{"formula": "La4Co", "sg": "I41/amd", "xc": "r²SCAN", "orbital-resolved DOS at EF for La 5d (eV⁻¹ per La atom)": 1.14, "orbital-resolved DOS at EF for La 4f (eV⁻¹ per La atom)": 0.11, "orbital-resolved DOS at EF for Co 3d (eV⁻¹ per Co atom)": 0.32}
{"formula": "La2Ni4Cu5", "sg": "Fmmm", "xc": "r²SCAN", "⟨V_Bader⟩(La) [Å3]": 20.8, "⟨V_Bader⟩(Ni) [Å3]": 14.4, "⟨V_Bader⟩(Cu) [Å3]": 14.6}
{"formula": "HfCo3P2", "sg": "C2/m", "xc": "r²SCAN", "intraband plasma frequency [eV]": 1.61, "root-mean-square Fermi velocity [×10⁵ m/s]": 1.90, "ρλ [×10⁻¹⁶ Ω m²]": 39.7, "ħω_p,min [eV]": 1.07, "Drude plasma energy (maximum over directions) [eV]": 2.01, "figure of merit ρλ along the optimal transport axis [×10⁻¹⁶ Ω m²]": 27.3}
{"formula": "Tl2Pb2Se3", "sg": "C2/m", "xc": "r²SCAN+rVV10 shifted to the HSE06 gap", "n(589 nm) at 36° from c": 4.73, "n (E ∥ b, λ = 589 nm)": 4.97, "refractive index n at 32° from [100] (λ = 589 nm)": 5.49}
{"formula": "Fe3Co", "sg": "P4/mmm", "xc": "r²SCAN", "elastic modulus c11 [GPa]": 355, "elastic modulus c12 [GPa]": 94.2, "elastic modulus c13 [GPa]": 146, "elastic modulus c33 [GPa]": 303, "elastic modulus c44 [GPa]": 134, "elastic modulus c66 [GPa]": 73.2}
{"formula": "MgZr2Pd2", "sg": "P42/mnm", "xc": "r²SCAN", "elastic modulus c11 [GPa]": 154, "elastic modulus c12 [GPa]": 100, "elastic modulus c13 [GPa]": 106, "elastic modulus c33 [GPa]": 174, "elastic modulus c44 [GPa]": 44.3, "elastic modulus c66 [GPa]": 58.2}
{"formula": "NH4V(NH3)O(PO4)", "sg": "P21", "xc": "r²SCAN+U+rVV10", "fully spin-polarised energy range at the top of the valence band [eV]": 1.69, "fully spin-polarised energy range at the bottom of the conduction band [eV]": 0.72}
{"formula": "Bi6CoO8(SO4)2", "sg": "C2", "xc": "r²SCAN+U", "⟨μ_spin(Co)⟩ including induced moments [μ_B]": 3}
{"formula": "SrCa2Se3", "sg": "P-3m1", "xc": "r²SCAN+rVV10", "V/N [Å^3/atom]": 27}
{"formula": "NbPdPt", "sg": "Pmmm", "xc": "r²SCAN", "mean ε2 over 800–2500 nm (interband only, no Drude term)": 25}
{"formula": "KNaAmTaO5", "sg": "P4/nmm", "xc": "r²SCAN", "electron effective mass m* [mₑ]": 11.00}
{"formula": "Y3Ag4AsS8", "sg": "R-3m", "xc": "r²SCAN shifted to the HSE06 gap", "refractive index extrapolated to infinite wavelength": 3.01, "ε∞": 9.06, "RI at 589 nm": 3.62, "long-wavelength birefringence": 0.212, "birefringence Δn at 589 nm": 0.463, "threshold energy for direct absorption of 1 per micrometer [eV]": 1.63}
{"formula": "Pd7CuP2", "sg": "I4/mmm", "xc": "r²SCAN", "colour parameter L*": 76, "redness (a*)": 4, "colour coordinate b*": 0.00, "C* value in CIELAB color space": 4}
{"formula": "Sc4CNS2", "sg": "P-3m1", "xc": "r²SCAN", "unscreened plasma energy of the conduction electrons [eV]": 3.13, "smallest eigenvalue of the unscreened plasma frequency tensor [eV]": 0.94, "lowest plasmon excitation energy [eV]": 1.17, "interband absorption onset energy [eV]": 0.43, "transparency window width above the plasmon energy [eV]": 0.28, "solar absorptance at zero transmittance [%]": 64}
{"formula": "Ba2Ca2SbAsO", "sg": "I4mm", "xc": "r²SCAN+rVV10", "Sb NQCC (absolute value) [MHz]": 33.6, "highest NQR transition frequency for Sb [MHz]": 10.1, "electric field gradient (EFG) Vzz at arsenic nuclei [×10²¹ V/m²]": 0.65, "quadrupole asymmetry parameter for arsenic": 0.00, "As NQCC (absolute value) [MHz]": 4.87, "highest NQR transition frequency for As [MHz]": 2.44}
{"formula": "CuNi3Sn2S8", "sg": "Imm2", "xc": "r²SCAN", "Bader partial charge averaged over Cu sites [e]": 0.61, "Bader partial charge averaged over Ni sites [e]": 0.80, "Bader partial charge averaged over Sn sites [e]": 1.67, "Bader partial charge averaged over S sites [e]": -0.80}